Simulation summary

At the r2SCAN+rVV10 shifted to the HSE06 gap level, C₆H₁₄Mo₂N₂O₈S₄Zn (space group P2₁, no. 4) shows a static refractive index n(0) of 1.96, an optical dielectric constant of 3.85, a real part of the complex refractive index at 589 nm of 2.03, a long-wavelength Δn of 0.149, an optical birefringence at 589 nm of 0.194 and an Abbe's number of 18.

According to r2SCAN shifted to the HSE06 gap+SOC, RbPbAuS2 (space group Cmme) has a static refractive index n(0) of 2.59, an optical dielectric constant of 6.69, a real part of the complex refractive index at 589 nm of 2.94, a long-wavelength Δn of 0.042, an optical birefringence at 589 nm of 0.096 and a threshold energy for direct absorption of 1 per micrometer of 1.62 eV.

According to r2SCAN+U shifted to the HSE06 gap, CoF₇Na₂Zn (space group Imma, no. 74) has a static refractive index n(0) of 1.50, an optical dielectric constant of 2.24, a real part of the complex refractive index at 589 nm of 1.53, a long-wavelength Δn of 0.017, an optical birefringence at 589 nm of 0.025 and an Abbe's number of 21.

At the r2SCAN shifted to the HSE06 gap level, LaCu2AlS4 (space group I222) shows a static refractive index n(0) of 2.71, an optical dielectric constant of 7.34, a real part of the complex refractive index at 589 nm of 3.13, a long-wavelength Δn of 0.116, an optical birefringence at 589 nm of 0.170 and a threshold energy for direct absorption of 1 per micrometer of 1.80 eV.

According to r2SCAN+rVV10 shifted to the HSE06 gap, Br₅PuRb (space group C2/c, no. 15) has a static refractive index n(0) of 1.97, an optical dielectric constant of 3.87, a real part of the complex refractive index at 589 nm of 2.32, a long-wavelength Δn of 0.186, an optical birefringence at 589 nm of 0.602 and a threshold energy for direct absorption of 1 per micrometer of 2.05 eV.

According to r2SCAN shifted to the HSE06 gap, F₄HgSr (space group P4/mmm, no. 123) has a static refractive index n(0) of 1.61, an optical dielectric constant of 2.59, a real part of the complex refractive index at 589 nm of 1.63, a long-wavelength Δn of 0.008, an optical birefringence at 589 nm of 0.009 and an Abbe's number of 47.

At the r2SCAN+U+rVV10 shifted to the HSE06 gap level, K2NaMnCl6 (space group I4/m) shows a static refractive index n(0) of 1.79, an optical dielectric constant of 3.22, a real part of the complex refractive index at 589 nm of 1.66, a long-wavelength Δn of 0.138, an optical birefringence at 589 nm of 0.782 and a threshold energy for direct absorption of 1 per micrometer of 2.00 eV.

According to r2SCAN shifted to the HSE06 gap+SOC, BiCuPdTe₃ (space group P2₁2₁2₁, no. 19) has a static refractive index n(0) of 5.52, an optical dielectric constant of 30.4, a real part of the complex refractive index at 589 nm of 3.82, a long-wavelength Δn of 0.486, an optical birefringence at 589 nm of 0.139 and a threshold energy for direct absorption of 1 per micrometer of 0.67 eV.

According to r2SCAN+rVV10 shifted to the HSE06 gap, Ce₂LiRb₃Se₆ (space group C2/m, no. 12) has a static refractive index n(0) of 2.39, an optical dielectric constant of 5.71, a real part of the complex refractive index at 589 nm of 3.00, a long-wavelength Δn of 0.224, an optical birefringence at 589 nm of 0.685 and a threshold energy for direct absorption of 1 per micrometer of 2.17 eV.

At the r2SCAN shifted to the HSE06 gap level, RbNa2Cu3As2 (space group R-3m) shows a static refractive index n(0) of 3.04, an optical dielectric constant of 9.24, a real part of the complex refractive index at 589 nm of 4.30, a long-wavelength Δn of 0.380, an optical birefringence at 589 nm of 1.526 and a threshold energy for direct absorption of 1 per micrometer of 1.22 eV.

According to r2SCAN shifted to the HSE06 gap, BaGeB2Se6 (space group P1) has a static refractive index n(0) of 2.60, an optical dielectric constant of 6.78, a real part of the complex refractive index at 589 nm of 2.81, a long-wavelength Δn of 0.144, an optical birefringence at 589 nm of 0.223 and an Abbe's number of 8.4.

According to r2SCAN shifted to the HSE06 gap, InTaO₄ (indium tantalate) (space group C2/m, no. 12) has a static refractive index n(0) of 1.93, an optical dielectric constant of 3.72, a real part of the complex refractive index at 589 nm of 1.96, a long-wavelength Δn of 0.051, an optical birefringence at 589 nm of 0.054 and an Abbe's number of 37.